First-principles data

Formula; Space group; Functional; B0 [GPa]
K2GeAs2; Ibam; DFT-r2SCAN; 23
BaRhSb2; Cmcm; DFT-r2SCAN; 65
TiHf₂C₂; C2/m; DFT-r2SCAN; 187
NbRu; P4/mmm; DFT-r2SCAN; 249
Sn₃Pd; Cmce; DFT-r2SCAN; 73
Ca7Al3N2; Cmmm; DFT-r2SCAN; 49
Rh₂LiSi₂; P4/mbm; DFT-r2SCAN; 180
FeGdB₄; Pbam; DFT-r2SCAN; 192
Cu₂K₂Te₅; Cmcm; DFT-r2SCAN; 25
Ru₃ThSi₂; P6/mmm; DFT-r2SCAN; 207
ReV₈In₇O₃₂; C2/m; DFT-r2SCAN; 90
ScCuBaSe₃; Cmcm; r2SCAN+rVV10; 58